First-principles data

r2SCAN+rVV10 predicts that a shorted capacitor of tetragonal (P4mm) PbTiO3 (001) between Au(001) electrodes (17 cation planes thick, ending in PbO, fcc Au strained to fit the film, abrupt single-domain model, planes counted from the interface that the polarization points away from) (remark: not checked against measurements; the electrode is strained by up to 5.7%) has a mean cation Bader charge in cation plane 13 of 1.43 e, a mean cation Bader charge in cation plane 14 of 2.32 e, a mean cation Bader charge in cation plane 15 of 1.43 e, a mean cation Bader charge in cation plane 16 of 2.31 e and a mean cation Bader charge in cation plane 17 of 1.24 e. r2SCAN+rVV10 gives P replacing Ti at the bilayer graphene/C54 TiSi₂(001) coincidence interface (substituting for Ti 1.6 Å from the interface plane, one solute atom per 0.59 nm², matched at 1:4 surface cells, rotated by 0.1°, graphene strained by -2.8% and -3.4%, with a the shortest axis and c the longest) (remark: not checked against measurements; an idealized interface, with no sites tried inside the graphene; the solute relaxes over 1 Å off that site) a segregation energy from a substitutional site in bulk TiSi2 (negative if bound) of -3.20 eV. binary-encounter-Bethe (BEB) theory on Hartree-Fock orbitals with an ωB97M-V threshold gives gaseous CoFCl2 (name: dichlorofluorocobalt) (remark: not checked against measurements) a total electron-impact ionization cross section at 12 eV of 0.00225 Å². r2SCAN gives an In atom (bonded to 5 O; 3.93 Å from the defect) at interstitial H (charge -1; as H on metal; nearest metals Ga at 1.6 Å, In at 1.9 Å, Ga at 2.9 Å, Ga at 3.3 Å and In at 3.6 Å) in amorphous In-Ga mixed oxide with a molar In-to-Ga ratio of 1:2 (remark: such values missed their lab check, which had only other elements; a learned potential made the glass; usually not the lowest form at this charge) a quadrupole coupling C_Q of ¹¹⁵In of -225 MHz and a field-gradient asymmetry η of 0.89.